formula & symmetry & system & theory & result \\
\hline
half-Heusler PdYSb & - & - & r2SCANh & calculated smallest direct gap 1.488 eV \\
NbOsSb & F-43m & - & MACE-MPA-0 (machine-learned potential) & lowest Γ-point phonon frequency excluding acoustic modes (imaginary reported as negative) 163.4 cm⁻¹ \\
trigonal MoHfS$_3$Te & P3m1 & at 4 GPa & rVV10 & DOS within ~0.2 eV of E$_F$ 0.678 states/eV per atom \\
LaInAlSn & Pmmm & - & PET-OMAD-S (machine-learned potential) & incompressibility 64 GPa \\
monoclinic HgMg$_2$O$_3$ & C2/c & - & PBEsol & E$_{form}$ -1.82 eV atom⁻¹ \\
orthorhombic Mg$_5$S$_3$SeTe & Imm2 & sheared by +4.5% between the [100] and [010] axes & MS0 & strain energy 2.114 meV per atom; shear stress σ$_s$ 0.595 GPa \\
tetragonal SrBaSbF & P4/nmm & at the lattice parameters of BaSrBiF & r2SCANh & calculated smallest direct gap 1.754 eV \\
monoclinic InPdPt & C2/m & - & AM05 & DOS within ~0.2 eV of E$_F$ 0.334 states/eV per atom \\